Formula  Space group  System  Method  Result  experiment
LiBe2GaSe4  Pc  -  r2SCAN+rVV10  a-axis lattice thermal conductivity at 300 K (r2SCAN, phonon BTE) 14.70 W/mK; κ_lat,b (300 K, BTE, r2SCAN) 12.96 W/mK; lattice thermal conductivity κ_L in the c direction at 300 K from the phonon BTE with the r2SCAN functional 15.50 W/mK; phonon mean free path at 50% cumulative lattice thermal conductivity at 300 K (BTE, r2SCAN) 182.6 nm; r2SCAN-BTE orientationally averaged lattice thermal conductivity at 300 K in the isotopically pure limit 15.15 W/mK; four-phonon (4ph) share of scattering among the phonons responsible for heat transport at 300 K from the Peierls–Boltzmann equation in r2SCAN 5.9 %  -
Ra2CaWO6  Fm-3m  temperature: 300  Boltzmann equation in r2SCAN+U  r2SCAN+U BTE lattice thermal conductivity κ_lat at 300 K, averaged over x, y and z 3.78 W/mK; r2SCAN+U BTE phonon thermal conductivity κ_ph in the direction of poorest heat conduction at 300 K 3.78 W/mK; κ_lat anisotropy ratio (max/min) at 300 K from BTE calculations using r2SCAN with a Hubbard U correction 1.00; mean fractional linewidth ⟨Γ/ω⟩ at T = 300 K from the r2SCAN+U phonon Boltzmann equation 2.39 %; off-diagonal share of the phonon thermal conductivity at 300 K in an r2SCAN+U BTE calculation 5.71 %  -
Pd6Ga2O9  P2/m  -  r²SCAN  E_form -0.99 eV per atom  -
Lu2TiO5  Cmcm  -  r2SCAN, of the electrons alone, at long wavelengths  optical birefringence 0.068; refractive index 2.040  -
YPt3B  P4mm  -  r²SCAN  net magnetization 0.00 μB per atom  -
Al2Sn3F12(10-11) surface  R3c  -  r²SCAN  surface formation energy 0.09 J m⁻²  -
ordered Ta0.5Nb0.5N  P3m1  -  r²SCAN  E_form -1.33 eV per atom  -
NaAgAl2O4  P21  -  r2SCAN+rVV10  G-modulus 41 GPa; modulus of elasticity 108 GPa  -
Ca2Pt3O8  R-3m  -  HSE  computed E_g (direct) 3.15 eV; computed energy gap including spin-orbit interaction 3.03 eV; ρ 7.74 g/cm³; energy above the convex hull of competing phases -52 meV per atom  -
CaO  P-6m2  temperature: 300  Boltzmann equation in PET-MAD, on a structure that the potential relaxed and DFT didn't  MLIP-BTE ⟨κ_lat⟩ at 300 K 11.31 W/mK; lattice thermal conductivity along the most conductive direction at 300 K from the Boltzmann transport equation with a machine-learned potential 12.77 W/mK; Boltzmann-transport lattice thermal conductivity κ_l along the poorest-conducting direction at 300 K from a machine-learned force field 8.38 W/mK; max-to-min anisotropy ratio of the phonon thermal conductivity at 300 K from BTE calculations with a machine-learned force field 1.52; isotopically pure mean κ_L at 300 K (MLIP, BTE) 11.58 W/mK; phonon ⟨Γ/ω⟩ at 300 K (MLIP, BTE) 1.81 %  CaO (Fm-3m): thermal conductivity 14 W/(m K) (ceramic, pore-free)
Cs6PdTa4Cl4F24  P-1  -  r2SCAN+rVV10  E_form -3.22 eV per atom  -
NaAl3  R-3m  -  r²SCAN  E_form 0.04 eV per atom  -